Simulation summary

[r2SCAN] V2AlN in P63/mmc: heat of formation = -0.90 eV/atom
[r2SCAN] intermetallic MgFePd2 in P4/mmm: heat of formation = -0.38 eV/atom
[r2SCAN+rVV10] C3H12GaP in P21/m: heat of formation = -0.14 eV/atom
[r2SCAN] Na3Ca2NbO6 in Fddd: heat of formation = -2.71 eV/atom